According to r2SCAN+rVV10, the chalcopyrite-ordered In₀.₅Ga₀.₅As(001) surface (outermost layer a half-occupied layer of As, subsurface InGa, from the bulk band edges) has an E_vac − E_VBM of 5.14 eV.
At the DFT-HSE06 level, the (100) surface of KNaEuNbO5 (space group P4/nmm) (ending in 2 O over KNaEuNbO, from the bulk band edges) shows an E_vac − E_VBM of 5.32 eV.
According to DFT-HSE06, the Al1 Cu1 Hg2 Te4(100) surface (space group Pmn2₁) (outermost layer CuAlTe₂, subsurface Hg₂Te₂, from the bulk band edges) has an E_vac − E_VBM of 5.17 eV.
According to DFT-HSE06, the Se3 Tl2(001) surface (space group C2/c) (outermost layer a half-occupied layer of Se, subsurface Se and Tl, from the bulk band edges) has an E_vac − E_VBM of 4.88 eV.
At the DFT-HSE06 level, the Mg1 Mn2 O4(11-1) surface (space group Cm) (outermost layer a half-occupied layer of Mg, subsurface Mn₂O₄, from the bulk band edges) shows an E_vac − E_VBM of 5.52 eV.
At the DFT-r2SCAN level, the O7 Rb2 U2(100) surface (space group P2₁/c) (outermost layer Rb, subsurface O, from the bulk band edges) shows an E_vac − E_VBM of 3.18 eV.
According to DFT-HSE06, the N1 Pr3 S3(001) surface (space group Pnma) (outermost layer S, subsurface S, Pr, Pr, Pr, NS, NS, Pr, Pr, Pr, S, S, S, S and 2 Pr, from the bulk band edges) (remark: 4f levels left out) has an E_vac − E_VBM of 5.95 eV.
At the r2SCAN+rVV10 level, the Cu2 Mg2 Sb4 Sr3(10-10) surface (space group P-3m1) (outermost layer a half-occupied layer of Sr, subsurface MgCuSb₂, from the bulk band edges) shows an E_vac − E_VBM of 2.26 eV.
According to DFT-HSE06, the ordered Mg₀.₂₅Zn₀.₇₅S(001) surface (space group I-42m) (outermost layer a half-occupied layer of Zn, subsurface 2 S, from the bulk band edges) has an E_vac − E_VBM of 6.51 eV.
At the DFT-r2SCAN level, the B2 Ba2 Cl1 Gd1 O6(101) surface (space group P2₁/m) (outermost layer Cl, subsurface 2 O, from the bulk band edges) shows an E_vac − E_VBM of 6.12 eV.
At the DFT-HSE06 level, the Ag6 Bi1 F12(001) surface (space group P-1) (outermost layer Ag, subsurface F and AgF, from the bulk band edges) shows an E_vac − E_VBM of 7.19 eV.
At the DFT-r2SCAN level, the luzonite-type In₀.₂₅Ga₀.₇₅P(110) surface (space group P-43m) (outermost layer P, subsurface 2 Ga, from the bulk band edges) shows an E_vac − E_VBM of 5.55 eV.